formula, system, theory, remark, net growth per cycle (GPC) of Si at 100 °C [atoms/nm²], net growth per cycle (GPC) of Ti at 100 °C [atoms/nm²], net growth per cycle (GPC) of Si at 300 °C [atoms/nm²], net growth per cycle (GPC) of Ti at 300 °C [atoms/nm²], net growth per cycle (GPC) of Si at 400 °C [atoms/nm²], net growth per cycle (GPC) of Ti at 400 °C [atoms/nm²]
"thermal ALD of Ti₅Si₃ on Si/Ti-terminated Ti₅Si₃(0001) using Ti(CH₃)Cl₃, SiCl₄ and H₂ in sequence", "doses: 10 Pa for 2 s then 100 Pa for 10 s then 100 Pa for 10 s, with 5 s purges", a mean-field microkinetic model on r2SCAN+rVV10//rev-vdW-DF2 (worse than guessing on published processes), "this model missed its lab check; growth from the precursor alone may be false; the model has no sink for the precursor's carbon, so any that stays limits growth; some by-products' volatility is assumed; saturation is unsure, as dense layers rebuild the surface; no growth of Ti5Si3, with solid TiC favoured; that may be false, as this functional puts deposition too far uphill", 0.00, 0.00, -0.079, -0.13, -0.011, -0.017